First-principles data

Within DD-PBE0 on HSE06 geometries, Co_C in diamond (C) (charge -2, spin 3/2, about Td symmetry, nucleus: C with 4 C at 1.52 to 1.55 Å, 3.92 Å from the atom with the most spin, mean of 12 alike) is found to have an isotropic HFCC for ¹³C of 8.23 MHz, a b(¹³C) (where A∥ = a + 2b) of 0.78 MHz and an integrated spin magnetization in the atom's Voronoi volume of 0.017 electrons.